HISS gives an O vacancy with added NH near the interface of Al2O3 on Al0.25Ga0.75N(0001) (0.8 Å into the amorphous Al2O3 from interface 1, the Ga face, (0001), of Al0.25Ga0.75N against Al2O3) (remark: one site in one model; a metastable level in HSE06; the glass itself may hold the carrier; the same calculation in HSE06 missed its lab check) a (+1/0) charge transition level above the VBM of Al0.25Ga0.75N of 0.62 eV. rev-vdW-DF2//r²SCAN+rVV10 predicts that the reaction N-Ta(NtBu)(NEt2)2* + H → N-Ta(NtBu)(NEt2)(NEtCHMe)* + H2 (hydrogen abstraction by a radical; following N-H* + Ta(NtBu)(NEt2)3 → N-Ta(NtBu)(NEt2)2* + HNEt2; the grafted Ta is bonded to one N of the surface) on TaN(0001) (θ phase), NH-terminated with every next-layer N site filled by NH (0.89 nm² cell) (remark: not checked against measurements; its electronic state is in doubt) has a desorption energy of the gaseous product of 0.04 eV. DFT (r2SCAN) predicts that a P vacancy near the interface of Al2O3 on In-terminated InP(001) (1.9 Å into the InP from interface 2, the lower cation-terminated (001) face of InP against Al2O3, at a site bonded to 4 In) (remark: one site in one model; a metastable level in HSE06; the defect moves or rebonds away from this site; includes a wider rearrangement of the stack; the same calculation in HSE06 missed its lab check) has a (+3/+2) charge transition level above the VBM of InP of 0.83 eV and a (+2/+1) charge transition level above the VBM of InP of 0.61 eV. r²SCAN+rVV10//rev-vdW-DF2 predicts that the reaction Ru(chd)(CO)3* → Ru(chd)(CO)2* + CO* on Al-terminated RuAl(100) precovered with 1.2 chd per nm² (1.61 nm² cell, chd: 1,3-cyclohexadiene) (remark: the same calculation in rev-vdW-DF2 missed its lab check on clean surfaces' barriers; the saddle has no imaginary mode on a rigid slab; DFT didn't follow the whole path; it binds differently on the clean surface) has a coverage-induced shift of the transition-state energy from its clean-surface value, both relative to the gas phase of 0.45 eV. DFT (r2SCAN) predicts that interstitial H close to the a-SiO2/(010)-oriented β-Ga2O3 interface (1.6 Å into the amorphous SiO2 from interface 2, bonded to 1 O at charge +1, bonded to 1 Ga at charge -1, Fermi level at the VBM of β-Ga2O3, against H2 molecules) (remark: one site in one model; the H stays a proton, with its electrons on the stack's own atoms; not checked against measurements) has a defect formation energy E_f for q = 0 of 0.51 eV. PBE0-D3(BJ)/SMD//B3LYP-D4 gives the aqueous cleavage of the Al-N bond of AlCl2(H2O)-NHAl(OH)2(H2O) (a cluster model of AlN) by acid hydrolysis with H3O⁺ (3 further explicit waters, etchant at 1 mol/L, hydrolysis) (remark: this method missed its lab check; the change with temperature is unreliable; the metal has fewer neighbors than in many solids, so may react far more easily than its film; the metal may hold too few waters; ωB97M-V's barriers on metals are below measured ones; forms with a further bridge, which can be much lower, were left out) a log10 of the per-bond transition state theory rate in s⁻¹ at 80 °C in 1 M etchant of 4.8 and a log10 of the per-bond transition state theory rate in s⁻¹ at 160 °C in 1 M etchant of 5.1. RPBE//rev-vdW-DF2 gives atomic H adsorbed on Ir(211) precovered with 8.2 CH3 per nm² (1.09 nm² cell) (remark: the same calculation in rev-vdW-DF2 missed its lab check on clean surfaces) a ΔEf (vs. H2(g)) of -0.21 eV and a coverage-induced change in adsorption energy from the clean surface (positive if weaker) of 0.44 eV. DFT (r2SCAN) gives an ordered substitutional alloy with Ti occupying 1/16 of the Ru sites in Ru [#194] (neutral Ru15Ti cell of symmetry P-6m2, in tension along [0001], other stresses relaxed) (remark: run without spin, though a magnetic state lies lower at the highest stress) a strain energy at 1% tensile strain of 2.2 meV per atom, a strain energy at 2.5% tensile strain of 13.3 meV per atom, a strain energy at 5% tensile strain of 50.3 meV per atom, a strain energy at 7.5% tensile strain of 106.5 meV per atom, a strain energy at 10% tensile strain of 176.6 meV per atom and a strain energy at 12.5% tensile strain of 251.6 meV per atom. DFT (r2SCAN) gives an O atom (bonded to 2 In and 2 Ga; 2.30 Å from the defect) at an O vacancy holding one H (charge +1; as H on metal; the missing O was bonded to 1 In and 3 Ga; nearest metals Ga at 1.9 Å, Ga at 1.9 Å, Ga at 2.2 Å, In at 2.3 Å and Ga at 3.4 Å) in amorphous In-Ga oxide (In:Ga = 1:2) (remark: not checked against measurements; a learned potential made the glass; without the cell's charged background, about 0.2 eV higher per unit of positive charge; with the core hole its sign may differ) a ΔEB(O 1s, initial state) with respect to the pristine-film O average of 0.20 eV and an initial-state oxygen 1s core-electron binding energy minus that of the same atom without the defect of 0.30 eV. DFT (PBEsol) predicts that polar Pca2₁ ZrO2 with cation-site fractions of 6.25% Y and 3.12% Mo (stress-free, one quasi-random Zr29Y2MoO64 cell) (remark: not checked against measurements) has a one third of the trace of the optical dielectric tensor of 5.59. DFT (r2SCAN) predicts that the complex formed by a substitutional Sn impurity at the Si site and a substitutional S impurity at the O site in alpha-quartz SiO2 [#154] (net spin 0 μB at charge 0 and 1 μB at charge -1) (remark: one vibration describes it poorly; such barriers missed their lab check, and real ones can be far lower) has a classical thermal barrier for electron capture from the 1D configuration-coordinate model, starting charge state 0 of 0.01 eV, a ΔEb for e⁻ capture (Marcus), initial charge state 0 of 0.01 eV and a non-radiative hole-capture barrier by Marcus theory, starting from charge state -1 of 1.76 eV. DFT (r2SCAN) gives interstitial Ni in monoclinic HfO2 [P21/c] (in its lowest form at each charge) (remark: not checked against measurements) a relaxation volume ΔV_rel of the 0 charge state of 5.3 Å3, a formation energy sensitivity to equibiaxial tensile strain in the (001) plane for the defect with charge 0, ∂E_form/∂ε of -113 meV/% and a strain coefficient of the formation energy for uniaxial stress along [100], tension positive, charge state q = 0 of -17 meV/%. RPBE at r²SCAN's lattice gives the complex formed by H at an interstitial site and a substitutional Si impurity at the B site in BN [#216] (charge 0, C3v symmetry, local vibrational mode: the highest of 2, mainly a stretch of Si-H) a harmonic vibrational frequency of 2632 cm-1. transition-state theory on RPBE with r²SCAN+rVV10's prefactor predicts that a single Pd adatom at a close-packed step on vicinal Cu(100) (remark: the same calculation in r2SCAN+rVV10 missed its lab check on barriers) has a jump rate per path over the step edge to the lower terrace at 25 °C of 6.6e-05 s⁻¹, a jump rate per path over the step edge to the lower terrace at 100 °C of 0.15 s⁻¹, a jump rate per path over the step edge to the lower terrace at 250 °C of 1000 s⁻¹ and a jump rate per path over the step edge to the lower terrace at 400 °C of 130000 s⁻¹. harmonic transition-state theory on RPBE//rev-vdW-DF2 predicts that the conversion of adsorbed Hf(NH3)Br3 to adsorbed Hf(HBr)(NH2)Br2 on the Hf/N-terminated HfN(100) surface has a log10 of the forward rate coefficient in s⁻¹ at 200 °C of -2.9, a log10 of the forward rate coefficient in s⁻¹ at 300 °C of -0.2 and a log10 of the forward rate coefficient in s⁻¹ at 400 °C of 1.8. ωB97M-V/SMD//B3LYP-D4 with no outer waters gives [Hg(C2H4NO2)2(H2O)2] in water (distorted octahedral, singlet, ligand bound by 2 amine N and 2 carboxyl O; ligand, in any protonation state: glycinate) a Hg–ligand Wiberg bond order (amine N donor) of 0.33 and a Wiberg index of the mercury–carboxyl oxygen bond of 0.06.